crystal	space group	theory	energy of formation [eV/atom]
W4Se5Te3	Cm	PBE+D3(BJ)	-0.4
monoclinic GaInSc4N6	C2/m	PBEsol	-1.3